DFT results

Ta diffusion along the Σ7 (21-30)[0001] symmetric tilt grain boundary in hcp Ru
functional: PBEsol
remark: the same calculation in r2SCAN missed its lab check
energy change on segregation from the lowest-energy site in bulk Ru (negative if energetically favourable): -1.14 eV